Calculated properties

Crystal, Space group, Case, Functional, V/N [A^3/atom]
ordered Ba0.5Sr0.5O2, "Pmmn, #59", 2 + 2 superlattice, PBEsol, 16.4